Calculated properties

Sr4MgFe2O6S2 in P-4m2, at 600 K; r2SCAN; κ$_L$ along a in a single 100 nm grain 2.6 W/m-K; κ$_L$ along b in a single 100 nm grain 2.6 W/m-K; c-axis lattice thermal conductivity of a single 100 nm grain 1.0 W/m-K